Simulation summary

| crystal | space group | case | method | remark | result |
|---|---|---|---|---|---|
| cubic LiAg₂Ga | Fm3̄m, no. 225 | - | PW91 | - | near-Fermi-level density of states (DOS, window half-width ≈ 0.4 eV) 0.293 states/eV per atom |
| orthorhombic dicobalt silicide | Pnma, no. 62 | - | PBEsol | - | near-Fermi-level density of states (DOS, window half-width ≈ 0.4 eV) 0.993 states/eV per atom; degree of spin polarisation around E_F -3.98 %; maximum local spin moment 0.299 μ_B |
| tetragonal AlAg | P4/mmm, no. 123 | - | r2SCAN | - | near-Fermi-level density of states (DOS, window half-width ≈ 0.4 eV) 0.336 states/eV per atom |
| Hf2S2TeSe | P3m1 | - | optB88-vdW | doubtful | near-Fermi-level density of states (DOS, window half-width ≈ 0.4 eV) 0.147 states/eV per atom |
| trigonal ZrWC | P3m1, no. 156 | hafnium-for-zirconium substitution, 1 of 9 replaced | LAK | - | near-Fermi-level density of states (DOS, window half-width ≈ 0.4 eV) 0.356 states/eV per atom |
| trigonal TaVC | P3̄m1, no. 164 | - | PBE | - | near-Fermi-level density of states (DOS, window half-width ≈ 0.4 eV) 0.473 states/eV per atom |
| hexagonal KMo₂AgC₂ | P6̄m2, no. 187 | platinum-for-silver substitution, 1 of 4 replaced | PBE | - | near-Fermi-level density of states (DOS, window half-width ≈ 0.4 eV) 0.664 states/eV per atom |
| monoclinic PtAuSn₈ | C2, no. 5 | neutral gold-on-tin antisite defect (site 2 of 2), calculated in a cell of 30 atoms | PBEsol | - | near-Fermi-level density of states (DOS, window half-width ≈ 0.4 eV) 0.411 states/eV per atom |
| tetragonal Pt₅CdAs | P4/mmm, no. 123 | - | LDA (VWN) | doubtful | near-Fermi-level density of states (DOS, window half-width ≈ 0.4 eV) 0.432 states/eV per atom |
| monoclinic PdSeS | P2₁/c, no. 14 | - | PBEsol | - | near-Fermi-level density of states (DOS, window half-width ≈ 0.4 eV) 0.229 states/eV per atom |
| Cd4Mg2S3Se3 | P-3m1 | Ag substituting for Cd (next to 3 S and 3 Se), 25% Ag | r2SCAN+D3(BJ) | doubtful | near-Fermi-level density of states (DOS, window half-width ≈ 0.4 eV) 0.297 states/eV per atom |
| HfZr2TiSi4 | Pm | - | r2SCAN | - | near-Fermi-level density of states (DOS, window half-width ≈ 0.4 eV) 0.308 states/eV per atom |
| MnP-type palladium monosilicide | - | neutral silicon vacancy, calculated in a cell of 32 atoms | PBE | - | near-Fermi-level density of states (DOS, window half-width ≈ 0.4 eV) 0.260 states/eV per atom |
| hexagonal Ti₅Ga₄ | P6₃/mcm, no. 193 | - | r2SCAN | - | near-Fermi-level density of states (DOS, window half-width ≈ 0.4 eV) 0.987 states/eV per atom |
| L10 AgPd | P4/mmm, no. 123 | - | PBE+SOC | - | near-Fermi-level density of states (DOS, window half-width ≈ 0.4 eV) 0.542 states/eV per atom |
| lanthanum tritelluride | - | atomically thin sheet | WC | - | near-Fermi-level density of states (DOS, window half-width ≈ 0.4 eV) 0.278 states/eV per atom |